Ga2Ba3Ge2 [Immm], +2.4% (001) biaxial strain, out-of-plane dimension fixed by MACE-MPA-0 (machine-learned potential) → E_strained − E_unstrained 8.609 meV atom⁻¹, direction-averaged in-plane stress σip (positive for tension) 1.723 GPa
BiZrSc [I4/mmm], ε_biax = -1.5% in the (110) plane by MACE-MPA-0 (machine-learned potential) → E_strained − E_unstrained 5.871 meV atom⁻¹, direction-averaged in-plane stress σip (positive for tension) -2.651 GPa
AlGd3O [P-4m2], pressure: 6 GPa by SevenNet-0 (machine-learned potential) → volume 21 Å³ per atom
CoPdSi4 [R-3m] by HSE03 → N(E) within ~0.2 eV of EF 0.145 states/eV per atom
Tl2BaSe2O8 [R-3m] by r2SCAN+rVV10 → volume 17 Å³ per atom
CoRh2Mo [Cmcm] by PBEsol → N(E) within ~0.2 eV of EF 0.924 states/eV per atom, spin polarisation near the Fermi level 5.67 %, max. atomic spin moment ms 0.275 Bohr magnetons
HgCo2RhSc4 [R-3m] by r2SCAN+rVV10 → N(E) within ~0.2 eV of EF 0.659 states/eV per atom, spin polarisation near the Fermi level -10.15 %, max. atomic spin moment ms 1.618 Bohr magnetons
Ni2Co3Rh [Amm2], ε_biax = +2.4% in the (001) plane by PBEsol → a-axis lattice constant 4.134 Å, cell parameter along the b axis 7.727 Å, unit cell dimension c 4.262 Å, density ρ 9.686 g/cc, ⟨dNN⟩ 2.467 Å, shortest bond length from Ni to its first coordination sphere 2.452 Å
Ca2AgBiS4 [P2/m] by PBEsol → volume 22 Å³ per atom
Sn4SbAs2 [P1] by PBEsol → N(E) within ~0.4 eV of EF 0.370 states/eV per atom
MoTi3 [I4/mmm] by rVV10 (remark: doubtful: it includes the strain energy of another functional's geometry) → structural energy difference relative to the Immm form 97.35 meV atom⁻¹
GaCuAu2 [Fm-3m], using the Au2CuSn cell parameters by r2SCAN → ⟨dNN⟩ 2.846 Å, average Ga-site bond length (8 nearest neighbors) 2.846 Å
Zn2Be2NaP3 [R3m], R3m atomic arrangement with 50% mixed pairs by r2SCAN → formation energy per atom -0.3 eV atom⁻¹
InPd6Cr [P4/mmm], +1.5% strain applied along the [100] axis by CHGNet 0.3.0 (machine-learned potential) → volume 16 Å³ per atom
Ba4Se3 [R-3m] by HSE06 → theoretical E_gap 0.0 eV
NaCuHgSiS4 [I-4] by LDA → orientationally averaged effective hole mass (harmonic average) 1.402 m0, Voigt–Reuss–Hill shear modulus 15.94 GPa, isotropic Young's modulus in the Voigt–Reuss–Hill (VRH) scheme 44.54 GPa, c11 89.53 GPa, c12 64.59 GPa